First-principles data

[LAK on r2SCAN geometries] a-InGaZnO₄, Ga atom (bonded to 5 O at 1.84 to 2.11 Å), defect-free, quenched sample 2 (remark: such values missed their lab check; a learned potential made the glass): quadrupole coupling C_Q of ⁷¹Ga = -18.5 MHz